Relaxed structures from a DFT study of atomic I adsorbed on Si-terminated MnP-type RhSi(011) (axes b < a < c) precovered with 4.4 CH2CHCH2 per nm²

They can include metastable forms and reference structures, such as a clean host or a free molecule. Learned potentials proposed many of the starting structures, and made any amorphous part.

A slab (C21H35IRh48Si48), relaxed in rev-vdW-DF2 with the first 48 atoms held:
153
Lattice="13.2151 0 0 -5.5688 11.9845 0 0 0 25" pbc="T T F"
Si 12.645 1.027 6
Si 5.431 1.414 6
Si 7.949 4.023 6
Si 0.735 4.41 6
Si 3.253 7.019 6
Si 9.255 7.406 6
Si -1.443 10.016 6
Si 4.559 10.403 6
Rh 10.353 0.718 6.726
Rh 1.421 2.201 6.726
Rh 5.657 3.714 6.726
Rh 9.94 5.197 6.726
Rh 0.961 6.71 6.726
Rh 5.244 8.194 6.726
Rh -3.735 9.707 6.726
Rh 0.548 11.19 6.726
Rh 3.475 0.243 6.992
Rh 7.711 1.756 6.992
Rh -1.221 3.239 6.992
Rh 3.015 4.752 6.992
Rh 7.298 6.235 6.992
Rh -1.681 7.748 6.992
Rh 2.602 9.231 6.992
Rh 6.838 10.744 6.992
Si 3.701 2.543 7.718
Si 9.702 2.93 7.718
Si -0.995 5.539 7.718
Si 5.006 5.926 7.718
Si 7.524 8.535 7.718
Si 0.31 8.922 7.718
Si 2.828 11.531 7.718
Si -4.386 11.918 7.718
Si 0.161 2.173 8.795
Si 6.162 2.559 8.795
Si 8.68 5.169 8.795
Si 1.466 5.556 8.795
Si 3.984 8.165 8.795
Si -3.23 8.552 8.795
Si -0.712 11.161 8.795
Si 5.289 11.548 8.795
Rh 6.848 0.35 9.521
Rh 11.084 1.863 9.521
Rh 2.152 3.346 9.521
Rh 6.388 4.859 9.521
Rh -2.544 6.343 9.521
Rh 1.692 7.856 9.521
Rh 5.975 9.339 9.521
Rh -3.004 10.852 9.521
Rh 8.454 2.961 9.749
Rh -0.446 4.418 9.745
Rh 3.738 5.935 9.688
Rh 3.36 10.38 9.712
Rh 7.564 11.924 9.702
Rh 4.234 1.395 9.775
Rh 8.047 7.379 9.757
Rh -0.942 8.938 9.762
Si 9.109 0.734 10.45
Si 4.403 3.734 10.442
Si 1.926 1.079 10.502
Si 10.484 4.082 10.491
Si 5.761 7.069 10.489
Si 8.231 9.709 10.462
Si 1.08 10.066 10.48
Si -0.271 6.708 10.557
Si 5.676 0.379 11.678
Si 11.633 0.837 11.693
Si 0.916 3.421 11.709
Si 6.899 3.772 11.676
Si 9.491 6.414 11.65
Si 2.204 6.795 11.679
Si 4.741 9.378 11.672
Si -2.475 9.742 11.665
Rh 2.992 4.548 12.13
Rh 6.796 10.577 12.127
Rh 7.706 1.557 12.186
Rh -1.418 3.182 12.226
Rh 2.418 9.159 12.209
Rh 3.299 0.093 12.272
Rh -1.688 7.557 12.272
Rh 4.951 2.512 12.408
Rh 7.172 6.11 12.372
Rh 4.486 7.091 12.406
Rh 8.778 8.611 12.444
Rh 4.125 11.572 12.36
Rh 0.675 1.125 12.453
Rh 9.112 4.108 12.471
Rh -0.208 10.118 12.481
Rh 0.306 5.562 12.624
Si 2.67 2.329 13.223
Si 5.134 4.894 13.217
Si 6.426 8.371 13.245
Si 9.929 1.903 13.278
Si -2.005 5.329 13.268
Si 0.527 8.001 13.304
Si 1.908 11.309 13.31
Si -4.371 10.874 13.384
C 7.971 6.078 14.439
C 8.922 4.981 14.516
H 2.319 5.874 14.558
C 4.761 2.77 14.701
H 8.433 7.05 14.655
I -1.472 11 14.685
H 5.413 1.895 14.819
H 0.856 3.89 14.796
C 1.254 6.014 14.781
H -0.685 1.536 14.875
H 8.494 4.022 14.851
C 0.447 4.895 14.889
H 3.821 8.145 14.943
C 3.319 2.555 15.033
C 5.353 4.1 14.977
C 10.326 5.267 14.974
H 7.052 5.944 15.017
C 0.812 7.404 15.103
C 5.961 8.633 15.101
H 5.796 9.726 15.145
C 10.341 1.584 15.154
H 6.429 4.024 15.188
H -3.245 8.607 15.225
C 1.931 11.685 15.216
H 10.153 0.502 15.279
H 8.012 0.674 15.257
C -4.709 11.058 15.282
H 7.421 11.284 15.306
H -0.501 4.967 15.418
H 2.866 3.415 15.547
H 10.734 4.41 15.53
C 4.727 7.915 15.522
H 1.337 0.019 15.607
H 3.153 1.631 15.61
C 11.745 1.871 15.569
H -2.796 6.182 15.58
H -0.147 7.421 15.648
H 1.559 8 15.641
H 0.908 11.848 15.58
H 9.624 2.105 15.814
H 4.85 4.674 15.769
H 6.812 8.407 15.759
H 3.673 10.458 15.794
C 2.632 10.68 16.058
C -3.733 8.87 16.169
C -4.439 9.996 16.307
C 4.638 7.06 16.55
C -1.105 2.475 16.705
H 3.691 6.581 16.812
H -0.053 2.632 16.955
H -3.614 8.176 17.004
C 2.087 10.031 17.094
H 5.505 6.821 17.174
H 8.319 10.197 17.286
H 11.372 2.825 17.433
H 1.053 10.213 17.399
H 2.658 9.298 17.667

A slab (C21H35IRh48Si48), relaxed in rev-vdW-DF2 with the first 48 atoms held:
153
Lattice="13.2151 0 0 -5.5688 11.9845 0 0 0 25" pbc="T T F"
Si 12.645 1.027 6
Si 5.431 1.414 6
Si 7.949 4.023 6
Si 0.735 4.41 6
Si 3.253 7.019 6
Si 9.255 7.406 6
Si -1.443 10.016 6
Si 4.559 10.403 6
Rh 10.353 0.718 6.726
Rh 1.421 2.201 6.726
Rh 5.657 3.714 6.726
Rh 9.94 5.197 6.726
Rh 0.961 6.71 6.726
Rh 5.244 8.194 6.726
Rh -3.735 9.707 6.726
Rh 0.548 11.19 6.726
Rh 3.475 0.243 6.992
Rh 7.711 1.756 6.992
Rh -1.221 3.239 6.992
Rh 3.015 4.752 6.992
Rh 7.298 6.235 6.992
Rh -1.681 7.748 6.992
Rh 2.602 9.231 6.992
Rh 6.838 10.744 6.992
Si 3.701 2.543 7.718
Si 9.702 2.93 7.718
Si -0.995 5.539 7.718
Si 5.006 5.926 7.718
Si 7.524 8.535 7.718
Si 0.31 8.922 7.718
Si 2.828 11.531 7.718
Si -4.386 11.918 7.718
Si 0.161 2.173 8.795
Si 6.162 2.559 8.795
Si 8.68 5.169 8.795
Si 1.466 5.556 8.795
Si 3.984 8.165 8.795
Si -3.23 8.552 8.795
Si -0.712 11.161 8.795
Si 5.289 11.548 8.795
Rh 6.848 0.35 9.521
Rh 11.084 1.863 9.521
Rh 2.152 3.346 9.521
Rh 6.388 4.859 9.521
Rh -2.544 6.343 9.521
Rh 1.692 7.856 9.521
Rh 5.975 9.339 9.521
Rh -3.004 10.852 9.521
Rh 4.233 1.391 9.712
Rh 8.45 2.958 9.741
Rh -0.445 4.409 9.747
Rh 8.047 7.377 9.745
Rh -0.951 8.933 9.713
Rh 3.341 10.367 9.749
Rh 7.558 11.926 9.702
Rh 3.764 5.951 9.754
Si 9.101 0.728 10.457
Si 1.949 1.076 10.468
Si 4.407 3.712 10.468
Si 10.478 4.069 10.488
Si -0.276 6.722 10.463
Si 5.783 7.071 10.514
Si 8.241 9.726 10.454
Si 1.064 10.067 10.508
Si 9.464 6.381 11.64
Si 2.232 6.754 11.633
Si 4.766 9.4 11.627
Si 5.618 0.403 11.699
Si 11.595 0.807 11.718
Si 0.924 3.369 11.738
Si 6.877 3.773 11.701
Si -2.459 9.808 11.745
Rh 3.285 0.153 12.199
Rh 7.681 1.563 12.17
Rh -1.426 3.145 12.215
Rh 2.969 4.53 12.169
Rh -1.725 7.559 12.163
Rh 6.807 10.566 12.165
Rh 0.645 1.091 12.382
Rh 4.939 2.574 12.42
Rh 0.269 5.554 12.444
Rh 7.17 6.093 12.36
Rh 8.802 8.576 12.379
Rh 2.484 9.086 12.397
Rh 4.071 11.563 12.393
Rh 9.119 4.093 12.465
Rh 4.447 7.089 12.475
Rh -0.184 10.107 12.456
Si 0.455 7.904 13.124
Si -1.986 5.298 13.202
Si 6.524 8.356 13.162
Si 9.879 1.88 13.287
Si 2.652 2.266 13.307
Si 5.119 4.868 13.307
Si -4.222 10.903 13.285
Si 1.766 11.369 13.281
C 8.051 6.012 14.424
C 9.066 4.978 14.527
C 4.369 8 14.543
C 3.349 9.021 14.458
H 8.44 7.016 14.644
H 3.725 10.027 14.689
H 8.687 4.016 14.901
C 10.456 5.368 14.944
H 4.005 7.03 14.912
C 5.768 8.396 14.926
H 7.154 5.784 14.997
H 2.438 8.781 15.014
H 11.673 0.062 15.058
H 6.369 0.57 15.102
H 0.225 1.697 15.096
C 10.28 1.771 15.179
C 2.366 2.24 15.218
C 5.076 4.671 15.239
I 0.856 6.339 15.222
C -4.22 10.709 15.212
C 1.455 11.662 15.159
H 5.315 2.488 15.298
H 11.031 2.567 15.323
H 3.983 4.65 15.411
H -2.687 6.36 15.411
H 5.823 9.387 15.395
H 2.797 1.254 15.484
H 8.188 9.999 15.456
H -0.153 10.197 15.469
H 10.938 4.619 15.588
H 6.252 7.655 15.579
H -4.503 11.693 15.622
H 2.393 11.975 15.643
C 10.845 0.473 15.65
C 0.942 2.309 15.661
H 2.967 2.996 15.742
C 5.712 3.417 15.729
H -2.089 10.963 15.678
H 9.384 2.046 15.764
H 5.458 5.551 15.781
C -2.92 10.253 15.763
C 0.777 10.573 15.913
C -2.695 9.053 16.312
H -3.502 8.324 16.423
C 6.712 3.333 16.615
C 0.487 3.052 16.675
H -1.71 8.761 16.68
C 4.859 11.788 16.732
H 7.115 2.365 16.919
H -0.566 3.041 16.964
C 1.22 10.02 17.048
H 5.327 10.854 17.047
H 7.144 4.221 17.083
H 1.156 3.68 17.269
H 9.616 0.182 17.36
H 0.673 9.213 17.539
H 2.149 10.349 17.52

A slab (C21H35IRh48Si48), relaxed in rev-vdW-DF2 with the first 48 atoms held:
153
Lattice="13.2151 0 0 -5.5688 11.9845 0 0 0 25" pbc="T T F"
Si 12.645 1.027 6
Si 5.431 1.414 6
Si 7.949 4.023 6
Si 0.735 4.41 6
Si 3.253 7.019 6
Si 9.255 7.406 6
Si -1.443 10.016 6
Si 4.559 10.403 6
Rh 10.353 0.718 6.726
Rh 1.421 2.201 6.726
Rh 5.657 3.714 6.726
Rh 9.94 5.197 6.726
Rh 0.961 6.71 6.726
Rh 5.244 8.194 6.726
Rh -3.735 9.707 6.726
Rh 0.548 11.19 6.726
Rh 3.475 0.243 6.992
Rh 7.711 1.756 6.992
Rh -1.221 3.239 6.992
Rh 3.015 4.752 6.992
Rh 7.298 6.235 6.992
Rh -1.681 7.748 6.992
Rh 2.602 9.231 6.992
Rh 6.838 10.744 6.992
Si 3.701 2.543 7.718
Si 9.702 2.93 7.718
Si -0.995 5.539 7.718
Si 5.006 5.926 7.718
Si 7.524 8.535 7.718
Si 0.31 8.922 7.718
Si 2.828 11.531 7.718
Si -4.386 11.918 7.718
Si 0.161 2.173 8.795
Si 6.162 2.559 8.795
Si 8.68 5.169 8.795
Si 1.466 5.556 8.795
Si 3.984 8.165 8.795
Si -3.23 8.552 8.795
Si -0.712 11.161 8.795
Si 5.289 11.548 8.795
Rh 6.848 0.35 9.521
Rh 11.084 1.863 9.521
Rh 2.152 3.346 9.521
Rh 6.388 4.859 9.521
Rh -2.544 6.343 9.521
Rh 1.692 7.856 9.521
Rh 5.975 9.339 9.521
Rh -3.004 10.852 9.521
Rh 8.453 2.958 9.747
Rh 3.738 5.935 9.695
Rh 3.362 10.382 9.711
Rh 7.565 11.924 9.702
Rh 4.234 1.398 9.775
Rh -0.438 4.424 9.757
Rh 8.045 7.378 9.755
Rh -0.941 8.94 9.753
Si 4.396 3.737 10.45
Si 9.11 0.732 10.454
Si 1.926 1.076 10.503
Si 10.483 4.08 10.484
Si -0.269 6.716 10.536
Si 5.76 7.07 10.489
Si 8.231 9.708 10.461
Si 1.083 10.066 10.473
Si 9.478 6.409 11.644
Si 5.678 0.373 11.674
Si 11.637 0.83 11.691
Si 0.913 3.406 11.716
Si 6.898 3.765 11.671
Si 2.213 6.798 11.696
Si 4.746 9.378 11.676
Si -2.477 9.735 11.661
Rh 6.798 10.574 12.129
Rh 7.706 1.551 12.19
Rh -1.42 3.174 12.217
Rh 2.985 4.544 12.152
Rh -1.696 7.546 12.233
Rh 2.423 9.161 12.205
Rh 3.306 0.082 12.264
Rh 4.954 2.503 12.404
Rh 7.17 6.104 12.369
Rh 4.489 7.088 12.412
Rh 8.778 8.605 12.441
Rh 4.129 11.572 12.366
Rh 0.679 1.113 12.458
Rh 9.11 4.098 12.463
Rh -0.208 10.108 12.468
Rh 0.288 5.565 12.609
Si 2.682 2.291 13.226
Si 5.146 4.886 13.214
Si -2.026 5.321 13.238
Si 6.433 8.368 13.245
Si 9.933 1.898 13.28
Si 0.522 7.992 13.283
Si 1.909 11.307 13.309
Si -4.369 10.861 13.388
C 7.97 6.06 14.435
C 8.925 4.964 14.512
H 2.328 5.238 14.635
C 4.799 2.737 14.685
C 1.258 5.026 14.7
H 8.431 7.032 14.65
I -1.46 10.975 14.676
H -0.66 1.464 14.815
H 5.479 1.884 14.811
H 0.959 3.986 14.834
H 8.503 4.006 14.855
H 3.834 8.117 14.928
C 3.365 2.481 15.028
C 5.355 4.083 14.97
C 10.327 5.269 14.958
H 7.053 5.926 15.017
C 0.371 6.031 15.027
C 0.722 7.476 15.119
C 5.968 8.622 15.103
C 10.384 1.615 15.157
H 6.429 4.03 15.199
H -3.244 8.583 15.208
H 5.794 9.713 15.151
C 1.939 11.673 15.216
H 10.181 0.543 15.329
H 8.066 0.636 15.266
C -4.699 11.037 15.289
H 7.429 11.252 15.319
H -0.619 5.738 15.379
C 11.809 1.895 15.498
H 10.764 4.429 15.515
H -2.807 6.194 15.55
H 1.752 7.649 15.458
C 4.738 7.892 15.514
H 1.338 0.003 15.614
H 3.228 1.529 15.564
H 2.909 3.303 15.594
H 0.923 11.881 15.579
H 9.701 2.179 15.818
H 4.831 4.638 15.762
H 0.033 8.043 15.761
H 6.819 8.398 15.761
H 3.629 10.374 15.786
C 2.593 10.627 16.045
C -3.715 8.847 16.16
C -4.413 9.976 16.311
C 4.647 7.031 16.536
C -0.971 2.598 16.551
H 0.095 2.737 16.742
H 3.702 6.544 16.79
H -3.587 8.152 16.994
C 2.014 9.977 17.062
H 5.51 6.796 17.165
H 11.553 3.043 17.273
H 8.361 10.178 17.297
H 0.985 10.194 17.362
H 2.549 9.209 17.622

A slab (C21H35IRh48Si48), relaxed in rev-vdW-DF2 with the first 48 atoms held:
153
Lattice="13.2151 0 0 -5.5688 11.9845 0 0 0 25" pbc="T T F"
Si 12.645 1.027 6
Si 5.431 1.414 6
Si 7.949 4.023 6
Si 0.735 4.41 6
Si 3.253 7.019 6
Si 9.255 7.406 6
Si -1.443 10.016 6
Si 4.559 10.403 6
Rh 10.353 0.718 6.726
Rh 1.421 2.201 6.726
Rh 5.657 3.714 6.726
Rh 9.94 5.197 6.726
Rh 0.961 6.71 6.726
Rh 5.244 8.194 6.726
Rh -3.735 9.707 6.726
Rh 0.548 11.19 6.726
Rh 3.475 0.243 6.992
Rh 7.711 1.756 6.992
Rh -1.221 3.239 6.992
Rh 3.015 4.752 6.992
Rh 7.298 6.235 6.992
Rh -1.681 7.748 6.992
Rh 2.602 9.231 6.992
Rh 6.838 10.744 6.992
Si 3.701 2.543 7.718
Si 9.702 2.93 7.718
Si -0.995 5.539 7.718
Si 5.006 5.926 7.718
Si 7.524 8.535 7.718
Si 0.31 8.922 7.718
Si 2.828 11.531 7.718
Si -4.386 11.918 7.718
Si 0.161 2.173 8.795
Si 6.162 2.559 8.795
Si 8.68 5.169 8.795
Si 1.466 5.556 8.795
Si 3.984 8.165 8.795
Si -3.23 8.552 8.795
Si -0.712 11.161 8.795
Si 5.289 11.548 8.795
Rh 6.848 0.35 9.521
Rh 11.084 1.863 9.521
Rh 2.152 3.346 9.521
Rh 6.388 4.859 9.521
Rh -2.544 6.343 9.521
Rh 1.692 7.856 9.521
Rh 5.975 9.339 9.521
Rh -3.004 10.852 9.521
Rh 4.24 1.396 9.708
Rh 8.448 2.962 9.745
Rh 3.761 5.947 9.748
Rh 8.06 7.388 9.708
Rh -0.951 8.936 9.712
Rh 7.561 11.922 9.716
Rh -0.447 4.406 9.762
Rh 3.348 10.369 9.751
Si -0.28 6.722 10.449
Si 9.091 0.736 10.473
Si 1.954 1.073 10.464
Si 4.423 3.714 10.474
Si 10.454 4.072 10.546
Si 5.782 7.078 10.479
Si 8.245 9.714 10.479
Si 1.067 10.069 10.51
Si 2.242 6.759 11.621
Si 4.793 9.387 11.649
Si 5.661 0.409 11.697
Si 11.614 0.8 11.716
Si 0.935 3.359 11.725
Si 6.928 3.797 11.735
Si 9.458 6.353 11.678
Si -2.441 9.797 11.72
Rh 3.314 0.162 12.18
Rh 7.711 1.58 12.222
Rh -1.405 3.145 12.244
Rh 2.993 4.524 12.177
Rh 7.091 6.156 12.187
Rh -1.699 7.552 12.158
Rh 6.834 10.549 12.211
Rh 0.665 1.081 12.391
Rh 4.969 2.575 12.417
Rh 0.299 5.545 12.425
Rh 8.825 8.56 12.402
Rh 2.491 9.089 12.409
Rh 4.092 11.555 12.386
Rh 4.43 7.088 12.465
Rh -0.168 10.115 12.464
Rh 9.154 4.107 12.602
Si 0.468 7.904 13.118
Si 6.57 8.305 13.206
Si 9.932 1.869 13.328
Si 2.666 2.267 13.294
Si 5.177 4.883 13.306
Si -1.932 5.324 13.253
Si -4.166 10.895 13.279
Si 1.805 11.375 13.275
H 8.718 6.266 14.454
C 4.352 7.932 14.53
C 3.372 9 14.461
H 7.408 4.242 14.739
C 9.234 5.343 14.744
H 3.801 9.987 14.674
C 8.482 4.194 14.863
H 3.943 6.979 14.895
C 5.76 8.266 14.937
H 6.308 11.964 14.94
H 2.457 8.805 15.031
C -2.537 5.474 15.065
H -2.786 8.751 15.066
H 0.384 1.353 15.172
C 10.321 1.545 15.199
C 2.364 2.336 15.202
H 5.047 2.481 15.214
C 5.123 4.69 15.244
I 0.983 6.257 15.171
C -3.854 10.676 15.175
H -0.708 11.603 15.156
C 1.49 11.652 15.164
H 7.08 0.764 15.285
H 8.855 3.352 15.434
H 4.056 4.924 15.433
H -2.958 11.278 15.405
H 10.94 2.415 15.488
H -2.266 6.436 15.518
H 6.232 7.459 15.516
C -3.639 9.248 15.548
H 5.846 9.214 15.482
C 11.035 0.289 15.573
H 2.983 1.494 15.574
H 2.789 3.252 15.638
C 0.172 11.087 15.563
C 0.956 2.153 15.659
H -2.142 4.643 15.668
H -4.699 11.11 15.737
H 9.384 1.597 15.778
C 5.433 3.333 15.789
H 5.713 5.462 15.765
H 2.318 11.225 15.751
C -0.013 10.001 16.329
C 8.818 8.556 16.409
C 0.368 2.867 16.624
H 9.024 7.51 16.645
H -1.01 9.624 16.559
C 5.15 11.54 16.648
H 0.832 9.458 16.762
H -0.654 2.658 16.947
C 6.137 3.083 16.899
H 7.973 9.021 16.923
H 5.721 10.655 16.934
H 0.899 3.666 17.147
H 6.309 2.061 17.244
H 4.318 11.817 17.302
H 6.558 3.89 17.504

A slab (C21H35Rh48Si48), relaxed in rev-vdW-DF2 with the first 48 atoms held:
152
Lattice="13.2151 0 0 -5.5688 11.9845 0 0 0 25" pbc="T T F"
Si 12.645 1.027 6
Si 5.431 1.414 6
Si 7.949 4.023 6
Si 0.735 4.41 6
Si 3.253 7.019 6
Si 9.255 7.406 6
Si -1.443 10.016 6
Si 4.559 10.403 6
Rh 10.353 0.718 6.726
Rh 1.421 2.201 6.726
Rh 5.657 3.714 6.726
Rh 9.94 5.197 6.726
Rh 0.961 6.71 6.726
Rh 5.244 8.194 6.726
Rh -3.735 9.707 6.726
Rh 0.548 11.19 6.726
Rh 3.475 0.243 6.992
Rh 7.711 1.756 6.992
Rh -1.221 3.239 6.992
Rh 3.015 4.752 6.992
Rh 7.298 6.235 6.992
Rh -1.681 7.748 6.992
Rh 2.602 9.231 6.992
Rh 6.838 10.744 6.992
Si 3.701 2.543 7.718
Si 9.702 2.93 7.718
Si -0.995 5.539 7.718
Si 5.006 5.926 7.718
Si 7.524 8.535 7.718
Si 0.31 8.922 7.718
Si 2.828 11.531 7.718
Si -4.386 11.918 7.718
Si 0.161 2.173 8.795
Si 6.162 2.559 8.795
Si 8.68 5.169 8.795
Si 1.466 5.556 8.795
Si 3.984 8.165 8.795
Si -3.23 8.552 8.795
Si -0.712 11.161 8.795
Si 5.289 11.548 8.795
Rh 6.848 0.35 9.521
Rh 11.084 1.863 9.521
Rh 2.152 3.346 9.521
Rh 6.388 4.859 9.521
Rh -2.544 6.343 9.521
Rh 1.692 7.856 9.521
Rh 5.975 9.339 9.521
Rh -3.004 10.852 9.521
Rh 4.247 1.409 9.739
Rh -0.445 4.415 9.748
Rh 3.741 5.937 9.696
Rh 8.045 7.375 9.749
Rh -0.954 8.921 9.728
Rh 3.362 10.38 9.712
Rh 7.562 11.928 9.704
Rh 8.455 2.96 9.75
Si 4.406 3.732 10.437
Si 9.115 0.725 10.459
Si 1.926 1.088 10.478
Si 10.488 4.072 10.499
Si -0.257 6.705 10.545
Si 5.763 7.069 10.497
Si 8.235 9.718 10.455
Si 1.077 10.055 10.477
Si 9.49 6.397 11.645
Si 5.654 0.366 11.705
Si 11.624 0.832 11.713
Si 0.922 3.411 11.717
Si 6.904 3.776 11.68
Si 2.224 6.793 11.685
Si 4.768 9.396 11.691
Si -2.465 9.775 11.724
Rh 3.004 4.538 12.137
Rh 3.288 0.14 12.156
Rh 7.702 1.552 12.177
Rh -1.421 3.177 12.243
Rh -1.681 7.562 12.238
Rh 2.434 9.151 12.208
Rh 6.837 10.589 12.162
Rh 4.966 2.511 12.401
Rh 7.178 6.106 12.386
Rh 4.507 7.105 12.424
Rh 8.784 8.574 12.393
Rh -0.205 10.111 12.42
Rh 4.109 11.572 12.394
Rh 0.675 1.135 12.455
Rh 9.118 4.107 12.485
Rh 0.317 5.557 12.617
Si 2.698 2.288 13.223
Si 5.14 4.895 13.228
Si 6.466 8.38 13.248
Si 9.907 1.889 13.297
Si -1.99 5.334 13.256
Si 0.52 8.001 13.287
Si -4.192 10.902 13.271
Si 1.836 11.285 13.283
C 8.003 6.097 14.44
C 8.953 4.998 14.522
H 2.34 5.891 14.539
H 8.48 7.068 14.635
C 4.828 2.747 14.686
H 5.553 1.932 14.798
H 0.91 3.883 14.789
C 1.274 6.015 14.765
H 8.525 4.049 14.884
C 0.486 4.883 14.879
H 11.918 0.236 15.009
C 3.408 2.404 15.023
C 5.317 4.115 14.995
C 10.357 5.305 14.97
H 7.091 5.979 15.034
C 0.814 7.399 15.089
H 3.95 8.302 15.086
C 6.112 8.68 15.13
C 10.243 1.649 15.196
H 5.995 9.779 15.181
C -3.97 10.74 15.188
C 1.616 11.572 15.181
H 7.389 0.668 15.313
H 6.378 4.112 15.284
H -2.973 8.78 15.252
H -0.462 4.948 15.408
H 9.521 0.893 15.538
C 11.633 1.191 15.47
H 3.321 1.408 15.483
H 0.563 11.399 15.454
H 10.772 4.469 15.552
H -2.773 6.235 15.557
H -0.143 7.395 15.636
H 1.557 8.001 15.63
C 4.872 8.007 15.605
C -2.859 9.828 15.559
H 8.277 10.364 15.561
H -3.814 11.749 15.603
H 10.023 2.583 15.738
H 2.916 3.161 15.653
H 6.984 8.412 15.749
H 3.594 10.746 15.727
H 4.727 4.652 15.752
C 2.538 10.759 16.028
C -0.67 1.85 16.196
C -1.727 10.196 16.171
H 0.335 1.451 16.348
H -0.937 9.477 16.39
H -1.561 11.229 16.489
C 4.798 7.109 16.595
H -0.9 2.803 16.679
H 3.844 6.665 16.888
C 2.181 10.046 17.101
H 5.683 6.798 17.159
H 1.147 10.023 17.454
H 2.914 9.467 17.665
